{"formula": "Ag1 B1 Se2", "sg": "C2/m", "xc": "r2SCAN+rVV10", "average Bader volume per Ag atom [Å3]": 23.1, "average Bader volume per B atom [Å3]": 7.9, "average Bader volume per Se atom [Å3]": 30.9}